Simulation summary

When KAu(N3)4 in C2/c is calculated with DFT-r2SCAN, the B/G is 2.93, the longitudinal acoustic velocity is 2.66 km/s, the transverse sound velocity is 1.29 km/s, the Debye-averaged speed of sound is 1.45 km/s, the TD is 173 K and the lower limit of lattice thermal conductivity is 0.47 W/(m·K).
We ran r2SCAN+U on gillespite-type BaCrSi₄O₁₀ and found that its B/G is 2.90, its longitudinal acoustic velocity is 6.33 km/s, its transverse sound velocity is 3.08 km/s, its Debye-averaged speed of sound is 3.46 km/s, its TD is 423 K and its lower limit of lattice thermal conductivity is 1.2 W/(m·K).
We ran DFT-r2SCAN on beta-TeO₃ and found that its B/G is 0.97, its longitudinal acoustic velocity is 6.50 km/s, its transverse sound velocity is 4.28 km/s, its Debye-averaged speed of sound is 4.69 km/s, its TD is 618 K and its lower limit of lattice thermal conductivity is 1.6 W/(m·K).
When Sr₂Pd₄GaSi₃ in P-4m2 is calculated with DFT-r2SCAN (remark: metallic, and in good metals electrons carry most of the heat), the B/G is 2.86, the longitudinal acoustic velocity is 4.73 km/s, the transverse sound velocity is 2.31 km/s, the Debye-averaged speed of sound is 2.60 km/s, the TD is 291 K and the lower limit of lattice thermal conductivity is 0.74 W/(m·K).
We ran DFT-r2SCAN on Mg₂Co₅B₄ in Fmmm (remark: metallic, and in good metals electrons carry most of the heat) and found that its B/G is 1.78, its longitudinal acoustic velocity is 7.45 km/s, its transverse sound velocity is 4.22 km/s, its Debye-averaged speed of sound is 4.69 km/s, its TD is 645 K and its lower limit of lattice thermal conductivity is 1.9 W/(m·K).
When K₂Cr₃Cl₂F₆ in P2₁/c is calculated with r2SCAN+U, the B/G is 2.36, the longitudinal acoustic velocity is 4.52 km/s, the transverse sound velocity is 2.35 km/s, the Debye-averaged speed of sound is 2.63 km/s, the TD is 301 K and the lower limit of lattice thermal conductivity is 0.76 W/(m·K).
When Y₅ZrN₆ in C2/m is calculated with DFT-r2SCAN (remark: metallic, and in good metals electrons carry most of the heat), the B/G is 1.34, the longitudinal acoustic velocity is 7.78 km/s, the transverse sound velocity is 4.76 km/s, the Debye-averaged speed of sound is 5.25 km/s, the TD is 648 K and the lower limit of lattice thermal conductivity is 1.6 W/(m·K).
We ran DFT-r2SCAN on Cs₃(B₁₂H₁₂)Br in R-3m and found that its B/G is 1.57, its longitudinal acoustic velocity is 3.16 km/s, its transverse sound velocity is 1.85 km/s, its Debye-averaged speed of sound is 2.06 km/s, its TD is 257 K and its lower limit of lattice thermal conductivity is 0.68 W/(m·K).